Simulation summary

Task: estimate the ωB97X-D3(BJ) result for the reactant adduct in the vapor-phase ligand-exchange step ReF6 + Zn(C2H5)2 → Re(C2H5)F5 + Zn(C2H5)F (2S+1 = 2).
Answer: Re–F distance (bond broken in the reaction) 1.85 Å, Mayer bond order (MBO) of the Re–F bond cleaved during the reaction 1.00, Zn–C distance (bond broken in the reaction) 1.96 Å, Mayer bond order (MBO) of the Zn–C bond cleaved during the reaction 0.97, rhenium–carbon distance for the bond that the reaction forms 4.27 Å and Mayer bond order (MBO) of the Re–C bond created during the reaction 0.00